Computed values

substitutional P on the Ti site 1.0 Å below the Si-terminated C49-TiSi<sub>2</sub>(021) surface, axes a < c < b, P relaxes off the site
functional: BEEF-vdW on rescaled rev-vdW-DF2 geometries
remark: the same calculation in rev-vdW-DF2 missed its lab check on pure metals; the real surface would probably be partly covered by its own adatoms; metastable, as the impurity lies lower away from the site; reference state: metastable, as a structure with a displaced host atom lies over 1 eV lower
ΔE<sub>seg</sub> (this site minus the equivalent site at 4.5 Å depth): -1.88 eV

short-circuited Pt(001)/BaTiO<sub>3</sub>(001)/Pt(001) capacitor with a tetragonal P4mm film, 21 cation planes thick, ending in TiO2, fcc Pt strained to fit the film, abrupt single-domain model, planes counted from the interface that the polarization points away from
functional: r2SCAN+rVV10
remark: not checked against measurements
layer-resolved out-of-plane cation–anion polar shift (cation layer 19): 0.10 Å
layer-resolved out-of-plane cation–anion polar shift (cation layer 20): 0.06 Å
layer-resolved out-of-plane cation–anion polar shift (cation layer 21): 0.13 Å

amorphous In<sub>2</sub>O<sub>3</sub> (a-In<sub>2</sub>O<sub>3</sub>), O atom (bonded to 3 In; 2.37 Å from the defect) at interstitial H (charge -1; as H on metal; nearest metals In at 1.8 Å, In at 2.0 Å, In at 2.5 Å, In at 3.3 Å and In at 3.7 Å)
functional: LAK on r2SCAN geometries
remark: such values missed their lab check; a learned potential made the glass; usually not the lowest form at this charge
nuclear quadrupole coupling constant C_Q of ¹⁷O: 5.41 MHz

O-doped Σ3 (112)[1-10] symmetric tilt grain boundary of fcc Cu, lowest-energy interstitial site, one solute atom per 0.63 nm²
functional: r2SCAN meta-GGA
remark: this method missed its lab check
solute trapping energy relative to an interstitial site in bulk Cu, negative if trapped: -0.76 eV

aqueous cleavage of the Si-O bond of Si(OH)3-OCH3 (a cluster model of deposited SiO2) by OH⁻, associative attack at 1 molar etchant, with 3 more water molecules included explicitly
functional: B3LYP-D4/C-PCM
remark: this method missed its lab check
free energy rise between the two structures that determine the ωB97M-V barrier (25 °C): 63.2 kJ mol⁻¹

dissociative electron attachment to gas-phase HfF<sub>2</sub>(NH<sub>2</sub>) yielding F⁻ and HfF(NH<sub>2</sub>)
functional: PBE0-D3(BJ)//ωB97X-D3(BJ)
remark: not checked against measurements; the spin-orbit correction may lower a closed shell slightly too much
thermodynamic energy threshold E<sub>thr</sub> at 0 K: 3.56 eV

OH-terminated amorphous SiO<sub>2</sub> (4.1 OH nm⁻²), bis(cyclopentadienyl)ruthenium adsorbed on a full inhibitor layer of acetic acid (bound by AcOH + OH* → C2H3O2* + H2O; 3.4 per nm²), 1.45 nm² surface unit cell, gas-phase pressure of 10 Pa
functional: transition-state theory on HSE06-D3(BJ)//r2SCAN+rVV10
remark: not checked against measurements; one patch of a glass that a learned potential made; the slab has a lower form; with estimated vibrations
log10 θ<sub>eq</sub> of the intact molecule at 250 °C, neglecting reactions: -6.5

cleavage of the Sn(SH)–SH bond in gas-phase Sn(SH)<sub>2</sub>
functional: ωB97M-V//ωB97X-D3(BJ)
remark: not checked against measurements
dissociation energy at 0 K: 3.07 eV